Relaxed structures from a DFT study of these cases:
- an O vacancy with added 2 H near the interface of SiO2 on relaxed Si0.5Ge0.5(001)
- an O vacancy near the interface of SiO2 on relaxed Si0.5Ge0.5(001)

They can include metastable forms and reference structures, such as a clean host or a free molecule. Learned potentials proposed many of the starting structures, and made any amorphous part.

A periodic cell (Ge47H6O71Si89), relaxed in r2SCAN:
213
Lattice="11.1006 0 0 0 11.1006 0 0.0499 0.6202 30.3851" pbc="T T T"
O 10.453 5.518 0.117
O 10.966 0.381 0.32
O 5.368 9.194 0.405
O 3.529 10.971 0.445
Ge 6.642 1.169 0.53
Ge 1.686 7.324 0.484
Si 4.697 4.786 0.71
Si 6.618 6.306 0.739
Si 0.966 1.487 0.83
Si 9.934 10.293 0.795
Si 9.524 4.446 0.91
Si 5.85 8.308 1.706
Si 2.714 0.325 1.831
Ge 5.629 2.936 1.924
Si 2.851 5.742 1.882
Ge 0.104 8.576 1.917
Si 8.236 0.167 2.044
Ge 10.966 3.04 2.131
Si 8.198 5.655 2.321
Ge 4.235 7.186 3.229
Ge 4.129 1.592 3.295
Si 1.457 4.387 3.313
Ge 9.734 7.183 3.346
Si 6.981 9.745 3.295
Si 1.532 9.897 3.299
Ge 9.591 1.569 3.47
Si 6.939 4.172 3.55
Ge 5.535 11.181 4.643
Ge 0.038 0.123 4.697
Si 2.787 2.994 4.71
Ge 0.034 5.724 4.719
Ge 5.512 5.68 4.735
Si 2.856 8.533 4.696
Si 8.37 8.526 4.762
Si 8.321 2.921 4.93
Ge 1.432 1.564 6.093
Si 4.115 4.335 6.14
Ge 1.462 7.129 6.095
Ge 6.994 7.079 6.103
Si 4.16 9.88 6.113
Si 9.727 9.884 6.13
Ge 6.928 1.458 6.158
Si 9.735 4.35 6.153
Ge 5.542 2.949 7.508
Ge 0.038 2.97 7.512
Si 2.767 5.694 7.511
Si 8.346 5.687 7.516
Ge 0.037 8.523 7.512
Ge 5.581 8.519 7.485
Si 2.789 11.239 7.489
Si 8.347 11.206 7.524
Ge 4.131 1.542 8.906
Ge 9.709 1.544 8.884
Si 1.43 4.329 8.904
Si 6.983 4.312 8.888
Ge 4.152 7.104 8.873
Ge 9.702 7.1 8.9
Si 1.443 9.885 8.903
Si 6.983 9.861 8.898
Si 2.787 2.973 10.283
Si 8.356 2.955 10.265
Ge 5.555 5.681 10.263
Ge 11.108 5.665 10.285
Si 2.8 8.505 10.278
Si 8.319 8.506 10.274
Ge 0.028 11.244 10.296
Ge 5.578 11.233 10.283
Si 9.68 9.866 11.63
Ge 1.443 1.585 11.7
Ge 7.004 1.567 11.672
Si 4.142 4.33 11.662
Si 9.702 4.297 11.671
Ge 1.444 7.061 11.668
Ge 6.956 7.097 11.672
Si 4.167 9.864 11.657
Ge 5.593 3.025 13.036
Si 8.322 5.659 13.013
Ge 11.065 8.47 12.975
Si 2.84 11.248 13.027
Si 8.361 11.229 13.043
Ge 0.025 2.997 13.117
Si 2.781 5.634 13.096
Ge 5.523 8.493 13.087
Si 1.387 9.861 14.259
Ge 4.241 1.581 14.42
Ge 9.695 7.01 14.398
Si 7.013 9.841 14.399
Ge 9.697 1.557 14.462
Si 6.948 4.413 14.466
Ge 4.103 7.052 14.504
Si 1.438 4.318 14.576
Si 2.602 8.479 15.72
Si 8.302 3.013 15.781
Si 8.305 8.417 15.757
Ge 0.06 11.188 15.758
Ge 5.71 11.247 15.802
Si 2.814 2.866 15.905
Ge 11.121 5.745 15.965
Ge 5.633 5.817 15.97
Ge 3.715 10.246 16.816
Si 10.125 9.38 16.906
Si 1.967 0.844 16.972
Si 0.778 7.765 17.085
Si 7.135 1.559 17.172
Si 4.296 4.232 17.211
Ge 9.807 4.125 17.287
Si 7.383 6.895 17.33
H 10.872 3.011 17.505
H 5.575 8.723 17.953
O 8.386 0.92 18.058
H 3.965 9.803 18.272
Si 5.457 2.568 18.427
O 3.457 5.089 18.39
O 6.354 8.37 18.422
O 9.765 9.806 18.474
O 1.781 0.736 18.635
O 0.945 7.738 18.75
O 4.301 1.438 18.759
Si 8.929 10.991 19.173
O 1.015 5.248 19.367
Si 2.879 1.526 19.53
O 2.302 3.017 19.551
Si 2.461 4.595 19.567
Si 9.34 4.819 19.554
O 9.884 6.37 19.745
Si 0.374 6.668 19.818
O 7.589 10.346 19.846
O 5.895 3.068 19.913
Si 6.572 9.118 19.915
O 7.842 4.786 20.16
O 9.859 0.659 20.269
H 10.121 3.904 20.417
O 5.108 9.628 20.394
Si 6.523 4.209 20.851
O 7.099 8 20.949
O 3.115 1.035 21.038
O 5.49 5.439 20.97
O 2.937 4.995 21.054
O 3.818 7.448 21.118
O 0.777 7.067 21.33
Si 4.109 5.932 21.608
Si 4.277 8.913 21.612
Si 10.377 11.384 21.765
O 9.866 9.865 21.961
O 2.994 9.757 22.065
O 0.871 11.404 22.058
Si 2.472 11.286 22.242
O 6.79 3.516 22.28
Si 6.815 7.974 22.553
O 9.673 1.247 22.842
O 5.373 8.696 22.807
Si 0.522 6.85 22.907
O 6.844 6.462 23.083
O 4.119 5.833 23.218
O 11.029 5.397 23.289
O 7.946 8.77 23.348
Si 9.514 9.092 23.325
O 10.491 7.845 23.442
O 3.009 0.691 23.679
O 1.89 7.103 23.725
Si 6.471 3.071 23.797
O 5.058 2.312 23.927
Si 9.172 1.95 24.202
O 9.682 3.455 24.166
O 7.562 1.974 24.258
Si 3.151 6.364 24.407
Si 10.077 4.952 24.523
Si 7.148 5.914 24.581
O 9.746 9.991 24.603
Si 3.966 1.45 24.748
O 6.53 4.42 24.711
O 8.752 5.857 24.723
O 2.699 5.095 25.278
O 3.93 7.424 25.337
O 3.048 2.505 25.547
O 9.717 1.248 25.555
O 6.515 6.973 25.64
O 4.651 11.549 25.838
O 10.882 5.015 25.914
Si 10.173 10.834 25.868
O 0.679 10.748 26.043
Si 3.13 3.925 26.293
Si 5.179 7.59 26.354
O 5.263 9.156 26.771
O 4.589 4.204 26.926
Si 4.493 10.548 27.121
O 9.482 10.208 27.193
O 2.909 10.286 27.334
O 2.15 3.894 27.55
Si 10.609 5.017 27.499
Si 1.451 10.936 27.456
O 4.95 6.708 27.692
O 1.423 1.401 27.794
O 9.103 5.531 27.82
O 10.812 3.513 28.109
Si 5.145 5.149 28.111
O 0.562 6.06 28.167
Si 1.197 2.887 28.349
O 6.693 4.708 28.254
O 5.018 11.17 28.54
Si 10.147 9.69 28.575
O 0.611 10.152 28.595
O 10.185 8.097 28.767
Si 7.969 5.387 28.963
Si 0.163 7.041 29.397
O 4.398 4.959 29.533
O 7.446 6.789 29.634
H 7.407 2.299 29.673
O 9.32 10.349 29.791
O 1.596 2.896 29.905
O 8.572 4.431 30.143
Si 5.049 11.275 30.183
H 2.767 8.942 30.348

A periodic cell (Ge47H6O71Si89, charge +2), relaxed in r2SCAN:
213
Lattice="11.1006 0 0 0 11.1006 0 0.0499 0.6202 30.3851" pbc="T T T"
O 10.459 5.511 0.1
O 10.977 0.358 0.331
O 5.378 9.178 0.415
O 3.542 10.958 0.446
Ge 6.659 1.147 0.523
Ge 1.699 7.317 0.489
Si 4.71 4.779 0.702
Si 6.628 6.299 0.743
Si 0.979 1.472 0.812
Si 9.948 10.276 0.823
Si 9.53 4.438 0.891
Si 5.865 8.297 1.714
Si 2.727 0.316 1.828
Ge 5.644 2.921 1.909
Si 2.866 5.73 1.882
Ge 0.124 8.56 1.933
Si 8.247 0.156 2.057
Ge 10.981 3.031 2.11
Si 8.214 5.641 2.318
Ge 4.251 7.17 3.233
Ge 4.149 1.579 3.291
Si 1.471 4.369 3.308
Si 6.998 9.728 3.305
Si 1.554 9.886 3.304
Ge 9.751 7.164 3.35
Ge 9.615 1.562 3.465
Si 6.956 4.154 3.542
Ge 5.551 11.165 4.643
Ge 0.058 0.111 4.696
Si 2.807 2.977 4.707
Ge 0.052 5.704 4.718
Ge 5.532 5.661 4.735
Si 2.879 8.518 4.7
Si 8.391 8.507 4.768
Si 8.342 2.908 4.926
Ge 1.458 1.544 6.096
Si 4.137 4.315 6.14
Ge 1.486 7.107 6.091
Ge 7.018 7.054 6.108
Si 4.185 9.862 6.118
Si 9.753 9.866 6.131
Ge 6.954 1.438 6.151
Si 9.756 4.331 6.155
Ge 5.57 2.927 7.501
Ge 0.063 2.951 7.512
Si 2.788 5.674 7.511
Si 8.372 5.663 7.527
Ge 0.067 8.502 7.508
Ge 5.608 8.5 7.487
Si 2.815 11.217 7.495
Si 8.371 11.187 7.523
Ge 4.165 1.522 8.906
Ge 9.737 1.521 8.884
Si 1.453 4.308 8.907
Si 7.009 4.277 8.894
Ge 4.178 7.081 8.872
Ge 9.738 7.08 8.901
Si 7.014 9.839 8.9
Si 1.474 9.857 8.908
Si 8.386 2.923 10.276
Si 2.816 2.95 10.277
Ge 0.036 5.644 10.298
Ge 5.579 5.652 10.257
Si 2.834 8.478 10.288
Si 8.357 8.485 10.273
Ge 0.057 11.217 10.291
Ge 5.611 11.21 10.286
Si 9.718 9.84 11.635
Ge 7.045 1.526 11.693
Ge 1.478 1.555 11.687
Si 4.166 4.306 11.659
Si 9.726 4.272 11.681
Ge 1.482 7.033 11.689
Ge 6.993 7.065 11.652
Si 4.205 9.839 11.661
Ge 5.61 2.995 13.028
Si 8.339 5.638 13.021
Ge 11.107 8.458 12.991
Si 2.873 11.223 13.021
Ge 0.061 2.964 13.103
Si 2.822 5.598 13.12
Ge 5.581 8.459 13.071
Si 8.412 11.185 13.07
Si 1.434 9.848 14.273
Ge 4.277 1.543 14.414
Ge 9.743 6.964 14.4
Si 7.056 9.78 14.417
Ge 9.761 1.525 14.47
Si 6.963 4.377 14.466
Ge 4.154 7.052 14.499
Si 1.473 4.257 14.577
Si 8.304 2.953 15.749
Si 2.661 8.465 15.724
Si 8.429 8.415 15.795
Ge 0.143 11.184 15.793
Ge 5.746 11.196 15.781
Si 2.848 2.811 15.911
Ge 0.086 5.719 15.955
Ge 5.579 5.725 16.004
Ge 3.786 10.212 16.836
Si 2.059 0.811 17.038
Si 10.235 9.384 16.96
Si 7.124 1.512 17.136
Si 0.867 7.73 17.092
Ge 9.69 4.202 17.247
Si 4.18 4.228 17.282
Si 7.158 7.084 17.305
O 8.36 0.908 18.076
H 10.518 3.23 18.095
H 5.446 8.694 18.061
H 4.071 9.749 18.288
Si 5.521 2.646 18.394
O 3.206 5.047 18.381
O 6.284 8.328 18.447
O 9.837 9.833 18.506
O 1.933 0.713 18.699
Si 8.63 5.788 18.721
O 1.068 7.646 18.75
O 4.406 1.648 19.064
Si 8.957 11.002 19.183
O 0.731 5.184 19.468
O 9.738 6.734 19.461
O 6.453 3.271 19.606
Si 2.228 4.593 19.602
Si 2.9 1.588 19.662
O 2.155 3.008 19.664
Si 0.249 6.704 19.776
O 7.626 10.291 19.823
Si 6.581 9.117 19.954
O 9.85 0.668 20.302
O 7.891 5.223 20.342
O 5.134 9.639 20.427
Si 6.525 4.262 20.839
O 5.326 5.31 20.859
O 7.096 7.949 20.947
O 2.752 5.097 21.044
H 8.054 5.955 20.967
O 3.839 7.453 21.052
O 3.093 1.073 21.162
O 0.501 7.121 21.304
Si 4.007 5.93 21.571
Si 4.266 8.901 21.617
Si 10.358 11.38 21.805
O 9.765 9.891 22.012
O 2.989 9.737 22.061
O 0.851 11.318 22.078
O 6.774 3.492 22.203
Si 2.446 11.252 22.31
Si 6.79 7.926 22.572
O 5.356 8.643 22.809
O 9.73 1.3 22.868
Si 0.429 6.886 22.905
O 6.861 6.367 22.969
O 4.116 5.835 23.172
O 10.886 5.452 23.261
O 7.927 8.676 23.372
Si 9.467 9.123 23.397
O 1.876 7.042 23.586
O 10.532 7.953 23.56
Si 6.443 3.016 23.744
O 2.977 0.612 23.755
O 5.033 2.254 23.832
O 7.545 1.934 24.18
Si 9.161 1.967 24.223
O 9.595 3.495 24.185
Si 3.109 6.342 24.361
Si 10.011 4.984 24.547
Si 7.088 5.874 24.535
O 6.488 4.375 24.632
O 9.559 10.073 24.648
O 8.678 5.88 24.746
Si 3.97 1.429 24.751
O 2.672 5.067 25.219
O 3.831 7.43 25.297
O 3.072 2.513 25.516
O 6.391 6.968 25.494
O 9.685 1.3 25.595
O 4.701 11.578 25.844
O 10.862 5.062 25.899
Si 10.102 10.869 25.91
O 0.609 10.722 26.012
Si 3.125 3.929 26.272
Si 5.103 7.595 26.297
O 5.22 9.154 26.702
O 4.582 4.234 26.89
Si 4.482 10.552 27.104
O 9.438 10.244 27.241
O 2.886 10.322 27.254
Si 1.418 10.941 27.408
O 2.143 3.893 27.522
Si 10.609 5.044 27.497
O 4.936 6.72 27.64
O 1.374 1.413 27.71
O 9.105 5.559 27.812
O 10.805 3.534 28.085
Si 5.145 5.167 28.087
O 6.697 4.737 28.211
O 0.577 6.073 28.154
Si 1.181 2.884 28.316
O 5.003 11.126 28.538
Si 10.146 9.696 28.595
O 0.609 10.168 28.574
O 10.2 8.101 28.758
Si 7.968 5.4 28.951
Si 0.174 7.046 29.394
O 4.412 4.981 29.515
O 7.44 6.795 29.631
H 7.437 2.281 29.674
O 9.328 10.324 29.829
O 1.596 2.856 29.866
O 8.568 4.435 30.125
Si 5.057 11.252 30.182
H 2.778 8.938 30.354

A periodic cell (Ge47H6O71Si89, charge +2), relaxed in r2SCAN:
213
Lattice="11.1006 0 0 0 11.1006 0 0.0499 0.6202 30.3851" pbc="T T T"
O 10.432 5.54 0.094
O 10.972 0.355 0.333
O 5.382 9.182 0.407
Ge 6.651 1.152 0.52
Ge 1.687 7.315 0.48
O 3.54 10.953 0.453
Si 4.702 4.789 0.709
Si 6.626 6.303 0.747
Si 0.978 1.467 0.802
Si 9.941 10.272 0.814
Si 9.526 4.45 0.89
Si 5.86 8.303 1.711
Si 2.722 0.317 1.83
Ge 5.636 2.925 1.909
Si 2.856 5.738 1.886
Ge 0.115 8.56 1.93
Si 8.241 0.157 2.049
Ge 10.984 3.038 2.096
Si 8.209 5.642 2.325
Ge 4.243 7.179 3.234
Ge 4.141 1.583 3.292
Si 1.465 4.372 3.309
Si 6.991 9.734 3.305
Si 1.543 9.887 3.305
Ge 9.745 7.167 3.353
Ge 9.61 1.568 3.454
Si 6.946 4.157 3.545
Ge 5.543 11.169 4.645
Ge 0.047 0.116 4.696
Si 2.799 2.98 4.71
Ge 0.044 5.705 4.721
Ge 5.522 5.666 4.736
Si 2.869 8.523 4.704
Si 8.383 8.511 4.769
Si 8.336 2.909 4.924
Ge 1.448 1.546 6.098
Si 4.129 4.318 6.144
Ge 1.478 7.109 6.095
Ge 7.01 7.058 6.111
Si 4.176 9.867 6.122
Si 9.742 9.87 6.134
Ge 6.948 1.441 6.154
Si 9.747 4.334 6.159
Ge 5.563 2.93 7.506
Ge 0.053 2.953 7.516
Si 2.779 5.676 7.517
Si 8.362 5.666 7.531
Ge 0.058 8.505 7.513
Ge 5.598 8.503 7.492
Si 2.805 11.221 7.499
Si 8.359 11.188 7.529
Ge 4.154 1.526 8.912
Ge 9.726 1.522 8.889
Si 1.443 4.31 8.915
Si 7.001 4.281 8.899
Ge 4.169 7.084 8.877
Ge 9.728 7.084 8.909
Si 7 9.842 8.909
Si 1.463 9.86 8.913
Si 8.376 2.923 10.282
Si 2.806 2.954 10.287
Ge 0.024 5.643 10.309
Ge 5.572 5.655 10.264
Si 2.823 8.48 10.293
Si 8.345 8.489 10.283
Ge 0.045 11.22 10.298
Ge 5.595 11.213 10.299
Si 9.704 9.849 11.646
Ge 7.032 1.53 11.703
Ge 1.464 1.558 11.696
Si 4.16 4.309 11.667
Si 9.716 4.266 11.693
Ge 1.473 7.036 11.696
Ge 6.986 7.065 11.664
Si 4.186 9.839 11.674
Ge 5.601 2.999 13.042
Si 8.326 5.627 13.033
Ge 11.091 8.459 12.994
Si 2.849 11.225 13.035
Ge 0.051 2.962 13.124
Si 2.815 5.6 13.126
Ge 5.571 8.462 13.08
Si 8.399 11.196 13.086
Si 1.399 9.854 14.29
Ge 4.262 1.542 14.418
Ge 9.74 6.955 14.4
Si 7.041 9.788 14.427
Ge 9.737 1.539 14.504
Si 6.952 4.374 14.491
Ge 4.149 7.05 14.507
Si 1.475 4.258 14.587
Si 2.663 8.483 15.715
Si 8.299 2.977 15.802
Si 8.408 8.396 15.785
Ge 0.104 11.184 15.833
Ge 5.737 11.213 15.794
Si 2.845 2.808 15.919
Ge 0.091 5.72 15.961
Ge 5.569 5.724 16.025
Ge 3.768 10.23 16.841
Si 2.029 0.814 17.045
Si 10.206 9.345 16.96
Si 0.886 7.733 17.077
Si 7.13 1.501 17.173
Si 4.192 4.203 17.302
Ge 9.681 4.276 17.286
Si 7.142 7.1 17.329
O 8.397 0.8 18.018
H 5.43 8.741 18.027
H 10.482 3.285 18.141
H 4.035 9.755 18.289
O 3.17 5.018 18.368
O 6.258 8.372 18.43
Si 5.511 2.609 18.463
O 9.705 9.62 18.566
O 1.862 0.702 18.701
Si 8.502 5.747 18.813
O 1.123 7.684 18.754
O 4.327 1.596 18.979
Si 8.922 10.929 19.189
H 9.576 7.869 19.274
O 9.777 6.907 19.429
O 0.723 5.211 19.507
Si 2.227 4.571 19.613
Si 2.855 1.564 19.651
O 2.109 2.991 19.679
O 6.321 3.151 19.764
Si 0.379 6.747 19.818
O 7.557 10.33 19.856
Si 6.515 9.138 19.959
O 7.912 5.146 20.207
O 9.882 0.587 20.251
O 5.063 9.644 20.417
Si 6.622 4.32 20.824
O 5.373 5.342 20.843
O 7.067 7.969 20.915
O 2.781 5.089 21.029
O 3.092 1.05 21.143
O 3.824 7.443 21.093
O 0.536 7.182 21.335
Si 4.052 5.909 21.568
Si 4.249 8.898 21.643
Si 10.368 11.355 21.782
O 9.805 9.852 21.991
O 2.972 9.732 22.098
O 0.856 11.334 22.086
O 6.854 3.598 22.235
Si 2.453 11.259 22.32
Si 6.795 7.911 22.543
O 9.693 1.276 22.809
O 5.379 8.674 22.798
O 6.788 6.384 23.015
Si 0.483 6.925 22.952
O 4.116 5.78 23.17
O 10.964 5.481 23.276
O 7.961 8.637 23.328
Si 9.482 9.116 23.393
O 1.938 7.095 23.599
O 10.586 7.987 23.607
O 3.005 0.649 23.744
Si 6.478 3.071 23.736
O 5.069 2.29 23.813
O 9.664 3.492 24.098
O 7.569 1.974 24.181
Si 9.181 1.979 24.174
Si 3.152 6.346 24.362
Si 10.039 4.979 24.515
Si 7.105 5.892 24.551
O 9.525 10.096 24.625
Si 4.008 1.468 24.734
O 6.505 4.394 24.684
O 8.707 5.878 24.687
O 2.656 5.105 25.239
O 3.917 7.418 25.279
O 9.733 1.321 25.543
O 3.101 2.548 25.498
O 6.474 6.98 25.567
O 4.722 11.608 25.835
O 10.845 5.03 25.896
Si 10.108 10.883 25.877
O 0.613 10.699 25.975
Si 3.122 3.954 26.272
Si 5.157 7.61 26.313
O 5.245 9.178 26.698
O 4.57 4.273 26.901
Si 4.495 10.573 27.086
O 2.897 10.334 27.217
O 9.447 10.278 27.22
Si 1.423 10.938 27.369
O 2.131 3.889 27.514
Si 10.593 5.029 27.492
O 1.358 1.412 27.664
O 4.949 6.753 27.665
O 9.09 5.55 27.809
O 10.794 3.524 28.092
Si 5.136 5.195 28.1
O 0.559 6.062 28.15
O 6.679 4.739 28.237
Si 1.172 2.872 28.298
O 0.62 10.171 28.546
O 4.992 11.141 28.533
Si 10.154 9.71 28.568
O 10.202 8.113 28.722
Si 7.96 5.401 28.956
Si 0.16 7.051 29.376
O 4.391 5.006 29.523
O 7.442 6.8 29.639
H 7.43 2.289 29.674
O 1.599 2.825 29.845
O 9.336 10.325 29.811
O 8.564 4.437 30.13
Si 5.052 11.256 30.176
H 2.77 8.939 30.357

A periodic cell (Ge47H6O71Si89, charge +2), relaxed in r2SCAN:
213
Lattice="11.1006 0 0 0 11.1006 0 0.0499 0.6202 30.3851" pbc="T T T"
O 10.441 5.519 0.077
O 10.982 0.353 0.333
O 5.385 9.181 0.401
Ge 6.656 1.153 0.524
Ge 1.691 7.313 0.483
O 3.542 10.954 0.454
Si 4.706 4.789 0.717
Si 0.984 1.466 0.814
Si 6.628 6.307 0.751
Si 9.949 10.274 0.822
Si 9.527 4.445 0.886
Si 5.86 8.307 1.712
Si 2.729 0.314 1.837
Ge 5.641 2.925 1.914
Si 2.86 5.738 1.891
Ge 0.121 8.559 1.935
Si 8.246 0.158 2.054
Ge 10.983 3.037 2.101
Si 8.216 5.644 2.322
Ge 4.247 7.181 3.237
Ge 4.148 1.581 3.298
Si 1.468 4.371 3.312
Si 6.995 9.734 3.307
Si 1.551 9.885 3.31
Ge 9.751 7.164 3.357
Ge 9.615 1.567 3.461
Si 6.955 4.158 3.547
Ge 0.054 0.115 4.7
Si 2.804 2.98 4.712
Ge 0.05 5.705 4.727
Ge 5.529 5.666 4.738
Si 2.876 8.523 4.71
Ge 5.55 11.169 4.651
Si 8.388 8.511 4.77
Si 8.342 2.91 4.93
Ge 1.455 1.547 6.102
Si 4.135 4.319 6.145
Ge 1.485 7.109 6.101
Ge 7.017 7.059 6.114
Si 4.184 9.866 6.128
Si 9.748 9.868 6.137
Ge 6.954 1.44 6.16
Si 9.754 4.333 6.164
Ge 5.568 2.931 7.509
Ge 0.062 2.953 7.522
Si 2.787 5.675 7.521
Si 8.369 5.667 7.534
Ge 0.064 8.504 7.517
Ge 5.608 8.502 7.496
Si 2.813 11.223 7.504
Si 8.367 11.186 7.533
Ge 4.162 1.527 8.917
Ge 9.735 1.519 8.891
Si 1.452 4.31 8.921
Si 7.008 4.282 8.902
Ge 4.18 7.083 8.88
Ge 9.736 7.082 8.914
Si 7.01 9.839 8.916
Si 1.47 9.86 8.916
Si 8.385 2.923 10.28
Si 2.815 2.955 10.295
Ge 0.033 5.645 10.314
Ge 5.58 5.654 10.27
Si 2.833 8.481 10.292
Si 8.355 8.485 10.291
Ge 0.053 11.219 10.303
Ge 5.604 11.214 10.301
Ge 7.041 1.534 11.701
Ge 1.472 1.558 11.701
Si 4.17 4.309 11.678
Si 9.723 4.263 11.693
Ge 1.486 7.04 11.694
Ge 6.995 7.059 11.673
Si 4.194 9.841 11.675
Si 9.716 9.844 11.654
Ge 5.616 2.997 13.05
Si 8.335 5.613 13.041
Ge 11.112 8.458 13.001
Si 2.857 11.226 13.04
Ge 0.058 2.963 13.126
Si 2.824 5.611 13.131
Ge 5.579 8.464 13.079
Si 8.405 11.199 13.083
Si 1.415 9.855 14.305
Ge 4.273 1.54 14.422
Ge 9.752 6.95 14.393
Si 7.049 9.794 14.423
Ge 9.749 1.532 14.504
Si 6.959 4.367 14.511
Ge 4.162 7.056 14.513
Si 1.481 4.262 14.589
Si 2.691 8.495 15.732
Si 8.305 2.946 15.815
Si 8.421 8.393 15.754
Ge 0.126 11.202 15.847
Ge 5.72 11.189 15.799
Si 2.854 2.817 15.917
Ge 0.092 5.718 15.972
Ge 5.596 5.751 16.022
Si 10.219 9.343 16.926
Ge 3.787 10.22 16.898
Si 2.07 0.815 17.043
Si 0.905 7.74 17.07
Si 7.112 1.467 17.167
Si 4.197 4.238 17.276
Ge 9.711 4.217 17.303
Si 7.134 7.162 17.326
O 8.312 0.719 18.07
H 10.527 3.236 18.153
Si 5.542 2.67 18.425
O 3.179 5.026 18.376
O 6.427 8.256 18.411
H 4 9.833 18.356
O 9.71 9.575 18.549
O 1.925 0.72 18.711
Si 8.515 5.767 18.721
O 1.131 7.713 18.757
O 4.376 1.714 19.07
H 9.617 7.918 19.134
Si 8.903 10.853 19.207
O 9.774 6.952 19.375
O 0.702 5.236 19.477
O 6.454 3.288 19.648
Si 2.201 4.589 19.593
Si 2.875 1.62 19.661
O 2.066 3.013 19.671
Si 0.361 6.771 19.796
Si 6.494 9.049 19.787
O 7.612 10.173 19.954
O 9.869 0.544 20.243
O 7.795 5.439 20.229
O 5.1 9.57 20.377
H 7.272 6.901 20.651
Si 6.6 4.386 20.797
O 5.314 5.352 20.862
O 6.98 7.833 20.945
O 2.725 5.098 21.032
O 3.778 7.45 21.116
O 3.104 1.131 21.167
O 0.5 7.165 21.332
Si 3.985 5.913 21.581
Si 4.224 8.917 21.594
Si 10.379 11.349 21.769
O 2.967 9.782 22.028
O 9.885 9.825 22.001
O 0.862 11.39 22.075
O 6.838 3.638 22.195
Si 2.457 11.306 22.305
Si 6.724 7.952 22.657
O 9.664 1.242 22.798
O 5.33 8.727 22.795
Si 0.45 6.893 22.943
O 6.765 6.42 23.067
O 4.075 5.788 23.18
O 10.961 5.438 23.276
O 7.93 8.738 23.268
Si 9.49 9.113 23.388
O 1.895 7.104 23.61
O 10.5 7.905 23.604
Si 6.456 3.078 23.694
O 3.003 0.64 23.752
O 5.047 2.3 23.776
O 7.541 1.973 24.126
O 9.645 3.468 24.089
Si 9.152 1.958 24.154
Si 3.116 6.359 24.376
Si 10.032 4.948 24.517
Si 7.095 5.875 24.593
O 9.535 10.055 24.642
Si 4.004 1.479 24.726
O 6.483 4.384 24.668
O 8.696 5.85 24.692
O 2.627 5.123 25.259
O 3.908 7.429 25.275
O 9.676 1.298 25.531
O 3.103 2.568 25.486
O 6.463 6.98 25.59
O 4.729 0.529 25.83
O 10.834 5 25.898
Si 10.094 10.877 25.885
O 0.601 10.725 25.975
Si 3.115 3.965 26.278
Si 5.135 7.619 26.328
O 5.237 9.191 26.687
O 4.565 4.296 26.893
Si 4.492 10.591 27.082
O 9.441 10.272 27.229
O 2.894 10.352 27.197
Si 1.418 10.949 27.368
O 2.135 3.888 27.525
Si 10.59 5.028 27.498
O 1.356 1.42 27.67
O 4.924 6.766 27.677
O 9.088 5.551 27.805
O 10.797 3.529 28.11
Si 5.128 5.205 28.106
O 0.559 6.072 28.131
O 6.676 4.761 28.221
Si 1.175 2.876 28.316
O 0.622 10.17 28.539
O 4.988 11.148 28.531
Si 10.156 9.708 28.577
O 10.204 8.111 28.728
Si 7.957 5.409 28.956
Si 0.167 7.048 29.375
O 4.393 5.002 29.527
O 7.44 6.807 29.637
H 7.432 2.286 29.673
O 9.343 10.328 29.817
O 1.609 2.826 29.858
O 8.556 4.44 30.127
Si 5.054 11.259 30.18
H 2.771 8.934 30.348
